{"compound": "β-Ga2O3 film (C2/m phase, (010) orientation, free-standing, 10 cation layers)", "system": "indexed with a = 12.2 Å, b = 3.0 Å, c = 5.8 Å, coverage of 10 H2O per 69 Å² on each surface", "method": "LDA on r2SCAN+rVV10 geometries", "remark": "not checked against measurements", "energy relative to the bulk β (C2/m) phase and free H2O at 0 K [meV per cation]": -371.4}